Computed values

compound; case; functional; remark; result
Si(110), with one H on each top Si atom; "etch step (*Si)Si(OH)3 + H2O2(g) → *Si(OH) + Si(OH)4(g) (H2O2 breaking the last Si-Si back bond; once the site has reacted with 2 H2O), 1.25 nm² cell"; r2SCAN+rVV10; "this method missed its lab check on barriers; a lower path may exist"; "activation energy E_a with respect to the adsorbed reactant state 1.06 eV; transition-state energy relative to the separated reactants 0.50 eV"
HfF4 (100) surface; ligand transfer F* + SiCl3(CH3) → Cl* + SiFCl2(CH3), which hands Cl to a top Hf atom (originally bonded to 6 F), 1.52 nm² cell; ωB97M-V//r2SCAN+rVV10; r2SCAN+rVV10 missed its lab check on barriers; "energy barrier from the adsorbed state 0.87 eV; transition-state energy relative to the separated reactants 0.08 eV; activation energy of the reverse reaction, measured from the adsorbed products 0.96 eV"
α-cristobalite SiO2(101) at a hydroxyl coverage of 4.9 nm⁻² (one OH per silanol Si); "reaction Ge-O-H* + Ti(OMe)4 → Ge-O-Ti(OMe)3* + MeOH (next cycle's ligand exchange; following O-H* + GeCl4 → O-GeCl3* + HCl and then O-GeCl3* + H2O → O-GeCl2(OH)* + HCl and then O-GeCl2(OH)* + H2O → O-GeCl(OH)2* + HCl and then O-GeCl(OH)2* + H2O → O-Ge(OH)3* + HCl; the grafted Ge is bonded to one O of the surface), 1.63 nm² cell"; HSE06-D3(BJ)//r2SCAN+rVV10 with a ωB97M-V cluster correction; r2SCAN+rVV10 missed its lab check on barriers; "reaction barrier with respect to the adsorbed initial state 0.64 eV; transition-state energy relative to the separated reactants -0.86 eV; reverse barrier height measured from the adsorbed product state 0.64 eV; overall ΔE‡ including the desorption step (greatest rise from any state to any that follows it) 0.67 eV"
F-covered Ge(110) with one adatom bound to each topmost Ge; "etch step (*Ge)(*GeF)GeF2 + H2O(g) → (*Ge)GeF2(OH) + *GeHF (H2O breaking the Ge-Ge chain bond; once the site has reacted with 1 F2), 1.36 nm² cell"; HSE06-D3(BJ)//r2SCAN+rVV10 with a ωB97M-V cluster correction; r2SCAN+rVV10 missed its lab check on barriers; "activation energy E_a with respect to the adsorbed reactant state 1.16 eV; transition-state energy relative to the separated reactants 0.48 eV; reverse activation energy 1.02 eV"
a-Si3N4 (4.3 F nm⁻², 4.3 NH nm⁻²); "etch step (*N)SiF3 + HF(g) + H2O(g) → *NH + H2O(g) + SiF4(g) (HF breaking the last Si-N back bond, with H2O as the proton's relay; once the site has reacted with 2 HF), at the Si that starts bonded to F at 1.57, F at 1.57, F at 1.58 and N at 1.68 Å, whose 1.68 Å bond breaks, 1.16 nm² cell"; RPBE//r2SCAN+rVV10; "r2SCAN+rVV10 missed its lab check on barriers; a higher saddle may lie on the way; its edge-sharing tetrahedra may be unusually reactive; one patch of a glass that a learned potential made; one site of one small amorphous model; the reference surface relaxed to a lower form; the surface is metastable, as it has a lower form"; "activation energy E_a with respect to the adsorbed reactant state 1.44 eV; transition-state energy relative to the separated reactants 0.94 eV; activation energy of the reverse reaction starting from the adsorbed products 1.74 eV; effective activation energy E_a,eff (largest rise from any state to any subsequent state, desorption included) 1.44 eV"
fluorinated wz-ZnO(10-10), 11.9 F nm⁻²; ligand transfer F* + Al(NMe2)3 → NMe2* + AlF(NMe2)2, which hands NMe2 to a top Zn atom (originally bonded to 4 F and 1 O), 1.34 nm² cell; HSE06-D3(BJ)//r2SCAN+rVV10; "r2SCAN+rVV10 missed its lab check on barriers; a lower path may exist; its electronic state is in doubt; the surface is metastable, as it has a lower form"; "energy barrier from the adsorbed state 1.03 eV; transition-state energy relative to the separated reactants -1.12 eV; activation energy of the reverse reaction, measured from the adsorbed products 1.32 eV"
(100)-oriented Si0.5Ge0.5 with every surface dimer passivated as Si–OH and Ge–H, on alternate sides of the dimer row; etch step (*Ge)(*GeH)(*Si)Si(OH) + HF(g) + HF(g) → (*Ge)(*Si)SiF(OH) + *GeH2 + HF(g) (HF breaking the Si-Ge dimer bond, with a second HF as the proton's relay), at the Si that starts bonded to O at 1.66, Si at 2.36, Ge at 2.40 and Ge at 2.46 Å, whose 2.46 Å bond breaks, 1.22 nm² cell; HSE06-D3(BJ)//r2SCAN+rVV10 with a ωB97M-V cluster correction; "r2SCAN+rVV10 missed its lab check on barriers; a higher saddle may lie on the way; one random arrangement of the alloy"; activation energy E_a with respect to the adsorbed reactant state 1.82 eV
otherwise clean Ge(001)-2×1; reaction Br* + H* → HBr(g) (recombinative desorption) at the two atoms of one dimer (Ge-Br and Sn-H), 2.56 nm² cell; r2SCAN+rVV10; this method missed its lab check on barriers; "energy barrier 1.41 eV; reverse reaction barrier relative to the adsorbed product state 0.03 eV; E_a,overall incl. desorption (largest energy increase from any state to a later one) 1.75 eV"